Calculated properties

rock-salt phase of MgO, (111) film at 0% biaxial strain, space group Fm-3m, pseudocubic axes a ≤ b ≤ c; r2SCAN+rVV10 (remark: not checked against measurements); lattice constant a 4.187 angstrom; unit-cell edge length b 4.187 angstrom; unit-cell dimension c 4.187 angstrom; cell volume divided by the number of formula units 18.35 Å3
cubic gallium arsenide, cobalt-on-gallium substitution (Co_Ga), in the growth that favours it most, with chemical potentials relative to the elements of 0 eV for Co and -0.48 eV for Ga; r2SCAN with HSE06 band edges (remark: not checked against measurements); formation energy (charge 0, Fermi level at VBM) 1.30 eV; formation energy (charge -1, Fermi level at VBM) 1.49 eV; formation energy (charge -2, Fermi level at VBM) 3.08 eV; midgap formation energy 0.81 eV
Ti(OMe)4 adsorbed on Si(111), with one H on each top Si atom, coverage 0.87 per nm², intact; r2SCAN+rVV10; E_def(surface) 0.01 eV; distortion energy of the adsorbate, E_dist,ads 0.02 eV; interaction energy of the deformed adsorbate and surface -0.47 eV; E_ads,nl (nonlocal dispersion part of the adsorption energy) -0.35 eV
InGaZnO₄ quenched into the amorphous state at 270 K ps⁻¹, O atom (bonded to 1 Ga and 2 Zn; to 1 Ga and 3 Zn without the defect; 2.93 Å from the defect) at an O vacancy (charge +2; the missing O was bonded to 1 In and 2 Zn; nearest metals Zn at 2.6 Å, Zn at 2.7 Å, In at 3.1 Å, Zn at 3.5 Å and Ga at 3.6 Å); HSE06 on r2SCAN geometries (remark: such values missed their lab check; a learned potential made the glass; includes a lasting rearrangement of the glass); ¹⁷O C_Q 4.93 MHz
Mg in place of one Si atom 4.2 Å below the Si-terminated TaSi2(10-12) surface; RPBE on rescaled rev-vdW-DF2 geometries (remark: the same calculation in rev-vdW-DF2 missed its lab check on pure metals); substitutional energy of Mg at the Si site (μ_Mg and μ_Si from the pure solids) 1.57 eV
gaseous WO2(NH2)2, name: diamidodioxotungsten; ωB97X-D3(BJ); ZPE 1.566 eV
clean Ru(0001) surface, reaction [C4H9S]* + RuCpEt(CO)2 → Et* + [C4H9S]Ru(C5H5)(CO)2 (RuCpEt(CO)2 = dicarbonyl(cyclopentadienyl)(ethyl)ruthenium) at a full inhibitor layer of butanethiol (bound by BuSH → C4H9S* + ½ H2; 5.7 per nm²), 1.57 nm² cell, gas at 10 Pa; transition-state theory on r2SCAN+rVV10 (remark: not checked against measurements; from a constrained structure, not a true saddle; with estimated vibrations); log₁₀ of the Arrhenius prefactor for the surface reaction starting from the adsorbed state, in s⁻¹, at 250 °C 11.1; log10 of the first-order rate constant for reaction of the adsorbed species, in s⁻¹, at 250 °C -42.9
Mg₄BaGe₃ (space group P4/mmm), r2SCAN structure; LAK + Boltzmann transport with a constant mean free path (remark: not checked against measurements; its Fermi surface is small, so slight doping could change this greatly); transverse orbital magnetoresistance ratio averaged over three axes for field times mean free path of 100 T nm 5.9 %; transverse orbital magnetoresistance ratio averaged over three axes for field times mean free path of 1000 T nm 200 %; ordinary (orbital) longitudinal magnetoresistance averaged over three axes at a field–mean-free-path product of 100 T nm 0.23 %; ordinary (orbital) longitudinal magnetoresistance averaged over three axes at a field–mean-free-path product of 1000 T nm 1.4 %
tantalum(110) (space group Im3̄m), unreconstructed; r2SCAN+rVV10 on rescaled PBEsol geometries (remark: not checked against measurements); work function φ 5.0 eV [expt.: work function 4.8 eV (single crystal, (110) face, linear temperature fit extrapolated to 0 K, thermionic emission)]
H atom elimination from CH₂SiH₃ upon gas-phase electron capture to leave the SiH₃CH⁻ anion, parent molecule: silylmethyl radical; r2SCAN-D4//ωB97X-D3(BJ) (remark: not checked against measurements); thermochemical threshold E_th(0 K) 3.23 eV
bcc Mo(100) with one adsorbed Ru atom per cell, 159 Å² surface cell; PBEsol + Boltzmann transport (remark: the same calculation in r2SCAN missed its lab check; the bare face reconstructs in this cell); drift-momentum loss fraction 1 − p on electron scattering (specular = 0) 0.738; thickness-normalised excess resistivity Δρ·d for one surface of a thick film 9.04 μΩ cm nm; σ_d (diffuse scattering, per defect) 18.3 Å²; defect-induced increase in the resistivity-thickness product, scaled to a defect density of 1 nm⁻² 2.24 μΩ cm nm
amorphous SiO2 with 4.1 OH per nm², N atom (in a molecule with no bond to the surface; bonded to 2 C and Zr; one of 3 alike) of intact adsorbed ZrCp(NMe2)3, coverage 0.69 per nm²; PBEsol ΔSCF on r2SCAN+rVV10 geometries (remark: not checked against measurements; one small patch, and a learned potential made the glass; the surface is metastable, as it has a lower form; at best metastable, as a reacted form is lower); N 1s XPS peak shift on the binding-energy scale, referenced to the N site bonded to 2 C and Zr in the gas-phase ZrCp(NMe2)3 precursor 0.48 eV
C2/m β-Ga₂O₃ with 4.17% Zr-for-Ga substitution (1.6×10²¹ dopants per cm³), periodic array of neutral dopants, site beside 6 O, at the undoped r2SCAN lattice, site symmetry m, no spin-orbit coupling; HSE06 on r2SCAN geometries (remark: not checked against measurements); band velocity at the Fermi surface normalized to the undoped band's (corrected for the dopant array's band folding) 1.02; unfolded spectral weight at the Fermi wave vector k_F 96 %; zirconium admixture in the band at the Fermi energy 0.9 %; projection of the pristine host band onto the atom the dopant replaces, at the Fermi surface 2.1 %
gaseous Ni(OH)(Me-amd)⁺, quartet, cation of: (N,N'-dimethylacetamidinato)(hydroxo)nickel; ωB97M-V//ωB97X-D3(BJ) (remark: the doublet is spin-contaminated, so the true gap may differ much; a ground state's spin is unsure); electronic spin-state splitting E_doublet − E_quartet 0.06 eV
gaseous Bi(NHMe)3; PBE0-D3(BJ); electric dipole moment 1.23 D; E_HOMO -6.02 eV; calculated H-L gap 5.36 eV; ZPE 422.2 kJ mol⁻¹; standard entropy S° at 298 K 456 J/(mol K); harmonic frequency of the strongest IR band 2975 cm⁻¹
intermediate in the gas-phase addition of HCHO to MoO₂Cl₂ to form Mo(HCOO)(OH)Cl₂, singlet, whose only reacting bonds are the old H-C and the new C-O; ωB97X-D3(BJ); d(H–C) for the bond broken by the reaction 1.10 angstrom; Mayer bond order of the reaction's scissile H–C bond 0.93; distance between the H and O atoms that become bonded in the reaction 3.80 angstrom; Mayer bond index of the H-O bond that the reaction creates 0.00; distance between the C and O atoms that become bonded in the reaction 1.42 angstrom; Mayer bond index of the C-O bond that the reaction creates 0.86
a-InGaZnO (In:Ga:Zn = 2:1:2), Ga atom (neighbours O at 1.82, 1.86 and 1.89 Å; nearest metal Zn at 2.57 Å; 4.32 Å from the defect) with the most spin in its sphere at an O vacancy holding one H (charge 0; as H on metal; the missing O was bonded to 2 In and 2 Zn; nearest metals Zn at 1.9 Å, In at 2.1 Å, In at 2.3 Å, Zn at 2.4 Å and Ga at 2.7 Å); LAK on r2SCAN geometries (remark: a learned potential made the glass; it may ionize in a larger cell; this form is never the stable one in HSE06); s-orbital spin population in the atom's PAW sphere 0.135 electrons; p contribution to the atom's net spin in its projector augmented-wave (PAW) sphere 0.124 electrons; d component of the site-projected spin magnetisation (PAW sphere) 0.000 electrons
gas-phase reaction ReOF⁻ → ReO + F⁻; ωB97M-V//ωB97X-D3(BJ) (remark: not checked against measurements; a ground state's spin is unsure; lacks the spin-orbit correction); E_diss at 0 K 4.65 eV
Tl₂Pd₃Se₂ (space group R3̄m), r2SCAN structure; PBEsol; average carrier speed at the Fermi level 4.18 ×10⁵ m/s
hydrogenated amorphous silicon carbonitride (SiCN:H) with 39% H (modelled as Si36N22C28H54), reaction Si-H + H2S → Si-SH + H2 of one molecule with one Si-H bond, mean over 3 typical bonds; r2SCAN+rVV10 (remark: this method missed its lab check on reaction energies; the glass is a bond-switching model); reaction energy E_rxn (w.r.t. the isolated molecule and bare glass, by-product outgassed, negative if downhill) -0.36 eV
bare W(110), reaction [S]* + Hf(OiPr)4 → OiPr* + [S]Hf(OiPr)3 (Hf(OiPr)4 = tetraisopropoxohafnium) at a full inhibitor layer of butanethiol (bound by BuSH → C4H9* + S* + ½ H2; 2.7 per nm²), less one molecule per cell,, 1.48 nm² cell, gas at 10 Pa; transition-state theory on optB88-vdW//r2SCAN+rVV10 (remark: not checked against measurements; no saddle was found; the products lie above the transition state; with estimated vibrations); log10 of the net rate per site in s⁻¹ at 150 °C, ignoring competing reactions -47.3; log10 of the net rate per site in s⁻¹ at 250 °C, ignoring competing reactions -34.3; log10 of the net rate per site in s⁻¹ at 350 °C, ignoring competing reactions -25.9
H₂O₂ + GeH₂(OH)(SnH₃) → H₂O + GeH₂(OH)(OSnH₃) (in water), undissociated molecules at 1 mol/L in pure water, no explicit solvent; PBE0-D3(BJ)/SMD//B3LYP-D4 (remark: checked against only a few measurements); Gibbs free energy of reaction at 25 °C -341.7 kJ mol⁻¹
gaseous Sc(NH2)2, name: diamidoscandium; r2SCAN-D4//ωB97X-D3(BJ) (remark: not checked against measurements); vertical ionization energy 5.74 eV; IP_ad 5.63 eV; EA_vert 0.42 eV; EA_adiab 0.47 eV; negative-ion vertical detachment energy 0.46 eV
CaF₂ (111), reaction Ca(hfac)* + F* → Ca vacancy + CaF(hfac)(g) at a top Ca atom (originally bonded to 7 F), 1.52 nm² cell; rev-vdW-DF2//r2SCAN+rVV10 (remark: not checked against measurements); E_des of the etch product 4.88 eV